First-principles data

Q: What does r²SCAN give for Ir4GaAl3 in No. 123?
A: The Al 3p orbital occupancy per atom is 2.1 and the centroid of the occupied Al 3p PDOS (EF = 0) is -5.82 eV.

Task: estimate the r²SCAN result for HfPtGa6 in No. 166.
Answer: closest Pt–Ga contact distance 2.45 Å and closest Hf–Ga contact distance 2.77 Å

Task: estimate the r²SCAN result for TlBeF3 in Pnma.
Answer: electron effective mass along the c axis 0.50 m₀, conduction-band effective mass along a 0.67 m₀ and me* along b 0.92 m₀

Task: estimate the r²SCAN result for CaTiAs2 in No. 166.
Answer: 450 nm reflectance 41 %, 550 nm reflectance 34 %, 633 nm reflectance 36 % and 650 nm reflectance 39 %

Task: estimate the r²SCAN result for BaCa2LaPt in No. 123.
Answer: density of electronic states at εF 0.73 per eV per atom

Q: What does r²SCAN give for SrAu6Al in No. 166?
A: The magnitude of e²qQ/h at the Al site is 19.3 MHz and the highest NQR transition frequency for Al is 5.80 MHz.

Q: What does r²SCAN+U+rVV10 give for KSr2TiCl8 in No. 10?
A: The closest Ti–Cl contact distance is 2.42 Å, the closest Sr–Cl contact distance is 2.82 Å and the closest K–Cl contact distance is 2.91 Å.

Q: What does r²SCAN give for MoPd2Pt in No. 139?
A: The elastic stiffness C11 is 349 GPa, the elastic stiffness C12 is 231 GPa, the elastic stiffness C13 is 185 GPa, the elastic stiffness C33 is 348 GPa, the elastic stiffness C44 is 132 GPa and the elastic stiffness C66 is 141 GPa.

Task: estimate the r²SCAN result for Co5Si3 in P63/mcm.
Answer: V/N 10.9 Å3/atom

Task: estimate the r²SCAN result for Ca5Cu2Ag in No. 140.
Answer: E_f -0.15 eV per atom

Task: estimate the r²SCAN result for Pd2B in Pnnm.
Answer: interband contribution to ε2 at 0.5 eV 11, interband contribution to ε2 at 0.75 eV 8.9, interband contribution to ε2 at 1 eV 8.4, interband contribution to ε2 at 1.25 eV 7.8, interband contribution to ε2 at 1.5 eV 9.4 and interband contribution to ε2 at 2 eV 11

Q: What does r²SCAN give for YCuS2 in No. 19?
A: The B/G is 2.19, the compressional wave velocity is 5.33 km s⁻¹, the transverse sound velocity is 2.84 km s⁻¹, the vm is 3.17 km s⁻¹, the T_Debye is 348 K and the minimum phonon thermal conductivity is 0.83 W m⁻¹ K⁻¹.